Simulation summary

When the band of the umbrella of CH3 bonded to Si (3 modes per cell) at the reacting site after the step O-H* + SiMe3(NMe2) → O-SiMe3* + HNMe2 on hydroxylated m-ZrO₂(-111) surface at a bridging OH coverage of 4.5 nm⁻² (1.3 nm² cell) is calculated with PBEsol (remark: such values missed their lab check in r2SCAN+rVV10; the product may have lower forms), the intensity-weighted average harmonic wavenumber is 1209 cm⁻¹. We ran harmonic transition-state theory on optB88-vdW//rev-vdW-DF2 on the reaction Si2H6* + Br* → SiH3SiH2* + HBr* on Si-terminated C54-TiSi2(111) precovered with 8.8 Br per nm² (1.36 nm² cell) (remark: the same calculation in rev-vdW-DF2 missed its lab check on clean surfaces' barriers; the surface itself rearranges; an adsorbed state may be short-lived; the layer rearranges into a higher form than its reference, and a lower one may exist; the layer has a lower arrangement that the search missed; the barrier may be too high, as the path starts above the reactants' lowest state; the layer rearranges into a lower form than its reference; the search may have missed a lower arrangement of the layer; may include a further rebuilding of the surface; the layer is metastable) and found that its log10 of the site-normalized backward rate constant in s⁻¹ at unit coverages, 300 °C is 5.7. We ran r²SCAN on a nearest-neighbor V_Si–Hᵢ pair in zinc-blende Si₀.₅Ge₀.₅ (an ordered alloy, charge -3, atom: Si with 4 Ge at 2.40 to 2.42 Å, 3.8 Å from the defect) (remark: leaves out electrons in basins with no nucleus) and found that its ground-state Bader charge of Si is 0.32 e and its change in Si Bader charge relative to the perfect crystal is -0.03 e. When the dissociation of Ga(NCO)₃⁺ into Ga(NCO)₂ and NCO⁺ in the gas phase is calculated with ωB97M-V//ωB97X-D3(BJ) (remark: not checked against measurements), the 0 K dissociation energy is 5.05 eV. We ran PBEsol on Mo Σ7 (321)[-111] symmetric tilt GB (bcc) containing Ag (one solute atom per 0.93 nm²) (remark: the same calculation in r2SCAN missed its lab check) and found that its lowest segregation energy, referenced to a substitutional site in bulk Mo (negative values favour segregation) is -0.76 eV. When a Cl atom (bonded to Si of the surface) of reacted HfCl4 (split into Cl3Hf (on O) and Cl (on Si)) on dried amorphous SiO₂ substrate with exposed, strained silicon sites and 1.4 × 10¹⁴ free OH groups per cm² (coverage 0.69 per nm²) is calculated with HSE06 ΔSCF on r2SCAN+rVV10 geometries (remark: not checked against measurements; one small patch, and a learned potential made the glass; the surface is metastable, as it has a lower form; other products may be lower), the ΔE_B(Cl 2p3/2) relative to Hf-bonded Cl in HfCl₄ gas is -0.13 eV. We ran rev-vdW-DF2 on the band of the Al-O stretch of OH bonded to Al (mixed with the motion of the slab's own bonds; 7 modes per cell) on hydroxylated α-Al₂O₃(0001) surface with 5.1 terminal and 5.1 bridging OH groups per nm² (1.4 nm² cell) and found that its average length of the stretching bonds is 1.717 Å. When the gas-phase reaction LaCp2Et → LaCp2 + Et is calculated with r2SCAN-D4//PBE0-D3(BJ) (remark: not checked against measurements), the BDE at 298 K is 231.3 kJ mol⁻¹. We ran DD-r2SCAN on a vacancy of O next to a vacancy of Zn in InGaZnO4 in P2/m (with its cations ordered, in its lowest form at each charge) (remark: not checked against measurements) and found that its lowest principal value of the elastic dipole tensor for q = +2, E_F = E_VBM (positive = expansive) is -5.1 eV, its middle of the three eigenvalues of the elastic dipole P, charge state q = +2, Fermi level pinned at the VBM, P > 0 for expansion is 3.9 eV and its P_max(q = +2, E_F = E_VBM), largest eigenvalue of the elastic dipole tensor (positive = expansion) is 10.2 eV. We ran ωB97M-V//ωB97X-D3(BJ) on the dissociation of an isolated SiClBrI molecule into SiClI and Br⁻ upon capture of a free electron (remark: not checked against measurements) and found that its reaction threshold energy from thermochemistry at 0 K is -1.19 eV. We ran ωB97M-V//ωB97X-D3(BJ) on e + MoF₂Cl₂ → F + MoFCl₂+ + 2e (dissociative ionization, gas phase) (remark: not checked against measurements) and found that its reaction threshold energy from thermochemistry at 0 K is 13.73 eV. When the complexation equilibrium [Ni(H₂O)₆]²⁺ + HO₂⁻ ⇌ [Ni(HO₂)(H₂O)₅]⁺ + H₂O in water (ligand, in any protonation state: peroxide) is calculated with LC-ωPBE-D3(BJ)/SMD//B3LYP-D4 with no outer waters (remark: the same calculation in ωB97M-V/SMD missed its lab check; the method's mean absolute error on like measurements is 8.8 log units), the log10 of the stability constant at 25 °C is 11.1. When the Cu–W pair (neutral atoms, isolated) (lowest electronic state found, head-on collision, by centre-of-mass energy) is calculated with scalar-relativistic CCSD(T) (remark: not checked against measurements; lacks spin-orbit coupling, which matters here), the minimum approach distance at an energy of 10 eV is 1.544 Å and the minimum approach distance at an energy of 30 eV is 1.323 Å. We ran PBEsol on r2SCAN+rVV10 geometries on rutile-phase TiO₂ ((100) film strained 25% of the way to the lattice of MoO2, space group Pnnm, the ideal rutile cell's axes) (remark: this method missed its lab check) and found that its electronic contribution to the permittivity along a is 7.21, its ε^∞_bb is 7.32 and its ε_∞ (E ∥ c) is 8.84. We ran optB88-vdW//rev-vdW-DF2 on the reaction CH3CCH* → CH3CC* + H* on Si-terminated hexagonal MoSi2(10-11) (remark: not checked against measurements) and found that its reaction energy relative to isolated adsorbed species, without coadsorbate interactions is 0.24 eV. When an adlayer of CoCp on Co/Si-terminated CoSi(100) (1.17 nm² cell) is calculated with rev-vdW-DF2, the electron work function at a surface coverage of 0.9 nm⁻² is 4.33 eV, the average net Bader charge on each adsorbate at 0.9 nm^-2 is -0.20 e, the electron work function at a surface coverage of 1.7 nm⁻² is 4.11 eV, the average net Bader charge on each adsorbate at 1.7 nm^-2 is -0.25 e, the electron work function at a surface coverage of 2.6 nm⁻² is 4.04 eV and the average net Bader charge on each adsorbate at 2.6 nm^-2 is -0.28 e. When zb-AlN:Yb with Yb on 25% of cation sites (stress-free, one quasi-random Al36Yb12N48 cell) is calculated with r2SCAN+rVV10, the effective CN of Al is 4.0, the d_mean(Al), bond length is 1.914 Å, the effective CN of Yb is 4.0, the d_mean(Yb), bond length is 2.170 Å, the effective CN of N is 3.6 and the d_mean(N), bond length is 1.944 Å. We ran r2SCAN+rVV10 on rescaled rev-vdW-DF2 geometries on C substituting for one Al atom in the outermost atomic layer of Al-terminated θ-CuAl₂(001) (C relaxes off the site) (remark: the same calculation in rev-vdW-DF2 missed its lab check on pure metals) and found that its ΔE for host + CH₄(g) → host with C in place of one Al + 2 H₂(g) + Al(s) is 3.17 eV and its energy of the impurity at this site relative to the same kind of site 4.7 Å deep (negative means more stable here) is -0.59 eV. We ran r2SCAN+rVV10 on wurtzite GaN with Be on 4.17% of the cation sites and Sn on 4.17% of the cation sites (stress-free, one quasi-random Ga44Be2Sn2N48 cell) (remark: not checked against measurements) and found that its cell length a is 3.176 Å and its unit-cell parameter c is 5.171 Å. When wz-GaN with a cation-site Gd concentration of 8.33% ((0001) film at -2% biaxial strain, one quasi-random Ga44Gd4N48 cell) is calculated with r²SCAN (remark: not checked against measurements), the cell length a is 3.177 Å and the unit-cell parameter c is 5.299 Å. When gaseous MnO2F⁻ (quartet, anion of: fluorodioxomanganese) is calculated with B2GP-PLYP-D3(BJ)//ωB97X-D3(BJ) (remark: a ground state's spin is unsure; spin-contaminated), the electronic spin-state splitting E_doublet − E_quartet is -0.70 eV. When a nearest-neighbor F_O–In_Hf pair in monoclinic hafnium oxide (charge 0, on the O site with 3 Hf at 2.04 to 2.14 Å) is calculated with r²SCAN (remark: such values missed their lab check, which had only other elements; the frozen core may make Hf's shifts 10 to 20% too large), the initial-state Hf 4f core-level binding energy shift relative to the pristine crystal for an atom 2.6 Å from the defect center is 0.15 eV, the initial-state Hf 4f core-level binding energy shift relative to the pristine crystal for an atom 2.7 Å from the defect center is 0.29 eV and the initial-state Hf 4f core-level binding energy shift relative to the pristine crystal for an atom 4.0 Å from the defect center is -0.10 eV. We ran B2GP-PLYP-D3(BJ)//ωB97X-D3(BJ) on the gas-phase ion-pair formation e⁻ + Mo(CO)(NH3) → Mo(CO)⁻ + NH3⁺ + e⁻ (remark: not checked against measurements; a ground state's spin is unsure) and found that its reaction threshold energy from thermochemistry at 0 K is 10.44 eV. When an inhibitor layer of ethanol (bound by EtOH → C2H5O* + ½ H2) on bare W(110) (1.48 nm² cell) is calculated with r2SCAN+rVV10 (remark: this method missed its lab check on layers' densities and losses), the θ_sat, until sites run out or further molecules gain over 1.2 eV less than the first is 6.7 molecules per nm². When [Ce(H₃SiO₄)(H₂O)₇]²⁺(aq) (dodecahedral, doublet, ligand bound by 1 O, protonated at O ×3; ligand, in any protonation state: silicate) is calculated with ωB97M-V/SMD//B3LYP-D4 with 12 explicit outer waters, the total intrinsic atomic orbital (IAO) charge on the outer waters is 0.43 e. When the gas-phase ion-pair formation e⁻ + ZnCl2(NMe3) → ZnCl(NMe3)⁺ + Cl⁻ + e⁻ is calculated with r2SCAN-D4//ωB97X-D3(BJ) (remark: not checked against measurements), the reaction threshold energy from thermochemistry at 0 K is 6.90 eV. When the transition state of the gas-phase addition Ta((CH3)3CN)(N(CH3)2)3 + H2 → TaH((CH3)3CNH)(N(CH3)2)3 (singlet path) is calculated with ωB97X-D3(BJ), the H–H distance of the bond being broken is 1.11 Å, the Mayer BO (H-H, breaking) is 0.38, the bond-forming Ta···H distance is 2.06 Å, the BO_Mayer(Ta–H) of the forming bond is 0.58, the bond-forming H···N distance is 1.31 Å and the BO_Mayer(H–N) of the forming bond is 0.32. We ran PBEsol (partly with r2SCAN force constants) + T-matrix and Boltzmann transport on the point defect B_C in 3C-silicon carbide (charge -1, no free-carrier scattering, 1e20 defects/cm³) (remark: the same calculation in r2SCAN missed its lab check on dopants that give free carriers; the defect's scattering is probably a little low; the change in the bonds probably reaches beyond the atoms calculated) and found that its mode-averaged phonon-defect scattering rate at 2 THz with only the interatomic force constants (IFCs) perturbed is 0.018 ns⁻¹, its mode-averaged phonon-defect scattering rate at 3 THz with only the interatomic force constants (IFCs) perturbed is 0.091 ns⁻¹, its mode-averaged phonon-defect scattering rate at 4 THz with only the interatomic force constants (IFCs) perturbed is 0.32 ns⁻¹, its mode-averaged phonon-defect scattering rate at 6 THz with only the interatomic force constants (IFCs) perturbed is 2.3 ns⁻¹, its mode-averaged phonon-defect scattering rate at 8 THz with only the interatomic force constants (IFCs) perturbed is 15 ns⁻¹ and its mode-averaged phonon-defect scattering rate at 12 THz with only the interatomic force constants (IFCs) perturbed is 18 ns⁻¹. When the decomposition of the SiH adsorbate to H and Si adatoms on iridium (111) is calculated with harmonic transition-state theory on r2SCAN+rVV10//rev-vdW-DF2 (remark: the same calculation in rev-vdW-DF2 missed its lab check on barriers; the saddle is mainly another motion than the bond's breaking), the log10 of the rate constant of the forward reaction in s⁻¹ at 200 °C is 5.5, the log10 of the rate constant of the forward reaction in s⁻¹ at 300 °C is 6.8, the log10 of the rate constant of the forward reaction in s⁻¹ at 400 °C is 7.8 and the log10 of the site-normalized backward rate constant in s⁻¹ at unit coverages, 300 °C is 6.7. We ran r2SCAN+rVV10//rev-vdW-DF2 on the sublimation 1/2 Hf2(NMe2)8(s) → HfC8H24N4(g) (molecular crystal, space group C2/c, 2 formula units per primitive cell) (remark: the same calculation in rev-vdW-DF2 missed its lab check on differences between like compounds) and found that its static-lattice sublimation energy is 118.0 kJ mol⁻¹ and its enthalpy of sublimation at 298 K is 111.2 kJ mol⁻¹. We ran RPBE//rev-vdW-DF2 on CO adsorbed on Si-terminated CoSi2(111) precovered with 8.1 O per nm² (1.12 nm² cell) (remark: the same calculation in rev-vdW-DF2 missed its lab check on clean surfaces; the surface itself rearranges; the layer rearranges into a lower form than its reference; the layer has a lower arrangement that the search missed; the search may have missed a lower arrangement of the layer; may include a further rebuilding of the surface) and found that its E_ads (negative if bound) is -0.83 eV and its ΔΔE_ads vs. clean surface (positive = weaker binding) is 0.33 eV. When gaseous SiF2(OiPr)⁺ (singlet, cation of: difluoro(isopropoxo)silicon) is calculated with ωB97X-D3(BJ), the vibrational zero-point energy is 2.891 eV.